Calculated properties

Compound & Theory & Valence offset (film less substrate) [eV] & Conduction offset (film less substrate) [eV] \\
\hline
cotunnite-type BaH$_{2}$(100)/α-Ge$_{3}$N$_{4}$(10$\bar{1}$0) stack & r2SCAN+rVV10 with HSE06 band edges & -0.0642 & -0.00384 \\